Computed values

vdW-DF2 run on B₂H₆/TiN(111) (Ti-terminated, clean), coverage 1.08 per nm², reacted: split into 2 × BH2 (on Ti) and 2 × H (on Ti), 4 B-H bonds opened (remark: may include a change of the slab's magnetic state) finished: shortest B-Ti bond length between adsorbate and surface = 2.11 Å
rev-vdW-DF2 run on BN adsorbed on Al-terminated Al3Ti(110) finished: minimum adsorbate–surface B–Ti distance = 2.22 Å, minimum adsorbate–surface B–Al distance = 2.23 Å, minimum adsorbate–surface N–Al distance = 1.92 Å, minimum adsorbate–surface N–Ti distance = 2.33 Å, length of the B–N bond in the adsorbed state = 1.42 Å